First-principles data

monoclinic B₃AsP₂ (Cc, no. 9) by HSE06 => calculated direct gap E_g^dir 2.63 eV, bandgap calculated with spin–orbit coupling (SOC) 1.85 eV
tetragonal CsGdIr₄Si₄(001) slab (P4/mmm, no. 123) by r2SCAN => γ_surf 0.3 J m⁻²
monoclinic GaAl₂P₃(010) slab (Cc, no. 9) by r2SCAN => valence band maximum below the vacuum level 5.9 eV
monoclinic La₈Bi₇O₂₈(AsO₄) (P2, no. 3) by r2SCAN => bulk modulus B_0 118 GPa
tetragonal Sr₃SiO₅(110) slab (P4/ncc, no. 130) by r2SCAN => γ_surf 1.3 J m⁻²
tetragonal LiBaSrIrO₆ (P4/nmm, no. 129) by r2SCAN (remark: the magnetic order is undecided) => site magnetic moment (max.) 0.72 μ_B, μ_0M_s 0.00 T, Fermi-level spin polarization magnitude 0.00 %, ferromagnetic stabilization energy relative to the lowest competing magnetic order -3.7 meV per magnetic atom
rhombohedral Hf₁₅N₁₆ (R-3m, no. 166) by r²SCAN+rVV10 => formation enthalpy -1.9 eV/atom
tetragonal Nd₂Ni₂In (P4/mbm, no. 127) by r2SCAN => formation enthalpy -0.4 eV/atom